Simulation summary

With TASK, we obtain for triclinic In1 P1 S1 Si1 (P1, No. 1) a calculated band-gap energy of 1.03 eV.
Calculations on mariinskite (BeCr₂O₄) (temperature: 600) with Boltzmann equation in r²SCAN+U yield a r2SCAN+U BTE mode-averaged phonon linewidth normalized by frequency at 600 K of 1.06 % and a κC/(κP + κC) at T = 600 K (r2SCAN+U phonon BTE) of 2.99 %.
With DFT-r2SCAN, we obtain for the (011̄5) surface of rhombohedral Al9 Dy1 Ni3 (R32, No. 155) (non-spin-polarized) a surface formation energy of 1.82 J m-2.
With DFT-r2SCAN, we obtain for YCoC2 (Amm2) a magnetization M of 0.00 μ_B/atom.
With DFT-r2SCAN, we obtain for tetragonal Cu4 Ge1 Li2 Si1 (P4/mmm, No. 123) an E_form of -0.19 eV per atom.
With DD-r²SCANH with spin-orbit coupling, we obtain for filled skutterudite CeFe4P12 (Im-3) a calculated band-gap energy of 0.73 eV. As measured, it has an optical gap of 0.23 eV (filled skutterudite, optical).
Calculations on the (010) surface of orthorhombic C1 Te2 (Cmce, No. 64) with r²SCAN+rVV10 yield a surface formation energy of 0.18 J m-2.
Calculations on tetragonal Ba1 K2 O1 (P4/nmm, No. 129) with DFT-r2SCAN yield a volumetric mass density of 1.96 g/cm3, an energy above the lowest-energy combination of other phases of 55 meV atom⁻¹, a crystal binding energy relative to isolated atoms of 2.97 eV per atom and a Fermi-level density of states of 0.38 per eV per atom.